Simulation summary

formula; system; functional; remark; d_min(P_ads-Re_surf) [Å]
PH3 adsorbed on bare Re(0001); coverage 0.95 per nm², intact; rev-vdW-DF2; at best metastable, as a reacted form is lower in r2SCAN+rVV10; 2.41